According to PBEsol on HSE06 geometries, Cl on O's site next to Nb on Zr's site in monoclinic ZrO2 (space group P21/c) (charge +1, spin 1/2, on the O site with 3 Zr at a mean 2.09 Å, about C1 symmetry, nucleus: Zr with 7 O at 2.04 to 2.26 Å, 3.35 Å from the atom with the most spin) (remark: hardly checked against measurements for such a metal; the isotropic part is numerically unsure by about 3 MHz; the isotropic part lacks core polarization) has an isotropic ⁹¹Zr HFCC of -12.9 MHz.